Q: What does r²SCAN give for cubic perovskite lead(II) zirconate?
A: The bulk modulus B is 171 GPa.
Experimentally, PbZrO3 (orthorhombic (I), Pbam) has a bulk modulus of 154 GPa (K0' fixed at 4, Birch-Murnaghan fit, X-ray diffraction).

Task: estimate the r2SCAN+rVV10 result for monoclinic arsenious oxide (As₂O₃) [P2₁].
Answer: hole density-of-states effective mass 2.1 m_0, effective density of states for holes at T = 300 K 7.6e+19 cm⁻³ and energy separation between the two highest valence bands 0.11 eV